Calculations on orthorhombic K$_2$BaHgSb$_2$ (Pmc2$_1$) with PBE0 yield a net magnetization of 0.00 μB/atom.

With r2SCAN+D4, we obtain for tetragonal Hf$_2$TiTe$_2$ (I4/mmm) a formation energy per atom of -0.70 eV per atom.

With hybrid DFT (HSE06), we obtain for tetragonal ordered LiHf$_{0.5}$Ti$_{0.5}$IrGe$_{0.5}$Si$_{0.5}$ (P$\bar{4}$m2) a calculated smallest direct gap of 2.37 eV.

Calculations on rhombohedral ordered RbNaSnSbBr$_{0.5}$Cl$_{0.5}$ (R3m) (temperature: 600, bands: hse06, carriers: electrons, doping: 19) with phonons at Γ and the response to a field (r2SCAN+rVV10) yield an AMSET input static dielectric constant ε$_0$ of 10.4 and an effective polar phonon energy of 18 meV.

With hybrid DFT (HSE06), we obtain for monoclinic Si$_3$P$_4$ (C2/m) a calculated band gap of 1.43 eV.

Calculations on rhombohedral Li$_2$MgB$_4$ (R$\bar{3}$m) with DFT (r2SCAN) yield a cell volume per atom of 11.0 Å^3/atom.

With DFT (r2SCAN), we obtain for monoclinic CsAlSeS (Cc) a formation energy per atom of -1.48 eV per atom.

With DFT (r2SCAN), we obtain for rhombohedral yttrium(III) chloride (R$\bar{3}$c) an electron density-of-states effective mass of 2.38 m0, a valence-band DOS effective mass of 8.60 m0, a closest approach in energy of the next band to the lowest conduction band in the vicinity of the CBM of 0.02 eV, an effective electron mass m$_n$* in the direction of lowest mass of 1.12 m0, a heaviest principal electron mass of 1.20 m0 and an energy separation between the CBM and the opposite-spin conduction band edge of 0.00 eV.